First-principles data

| Compound | Space group | Case | Method | Remark | Result |
|---|---|---|---|---|---|
| Al$_3$PAsSb | C222 | -3% uniaxial strain along [010] | GW (G0W0@r²SCAN) | - | computed bandgap energy 1.66 eV |
| In2AlGaSe4 | C2 | - | AM05 | doubtful: it relaxed to a cell whose proportions differ from the given one's by over 8% | V/N 32.0 A^3/atom |